diffusion of the pair of substitutional Al and a vacancy on Si sites along the (110) twin boundary in MnP-type NiSi
functional: DFT-r2SCAN
remark: not checked against measurements
point-defect segregation energy from bulk NiSi (negative if exothermic): -0.94 eV